tetragonal AgGaS2, point defect N(S), substituted fraction x = 1/16 | GGA-PBEsol | lattice parameter a: 5.594 angstrom | unit-cell edge length c: 10.36 angstrom | average of the 4 shortest interatomic distances from the doping site: 2.030 angstrom | ΔV_atom/V_atom: -3.266 %